Calculated properties

Crystal & Space group & System & Functional & Remark & Result \\
\hline
G-phase V6Ni16Si7 & - & compare: elements & LDA & - & V_LDA 10.92 Å³/atom; LDA formation energy -0.530 eV atom⁻¹; LDA max. site moment 0.19 Bohr magnetons \\
tetragonal Ti4NiAg5 intermetallic & P4/mmm, #123 & - & r2SCAN & - & ρ 7.99 g/cm3; energy relative to the most stable decomposition products 11 meV/atom; cohesive energy (E_coh) 3.88 eV atom⁻¹; density of states at the Fermi level 0.37 per eV per atom \\
hexagonal PtTl2 intermetallic & P6_3/mmc, #194 & (11-21) surface plane & r2SCAN & perhaps lowered by a distortion & surface energy σ 0.21 J/m2 \\
tetragonal PaBO4 & I4_1/amd, #141 & - & r2SCAN & - & ρ 7.73 g/cm3; energy relative to the most stable decomposition products 12 meV/atom; cohesive energy (E_coh) 7.28 eV atom⁻¹ \\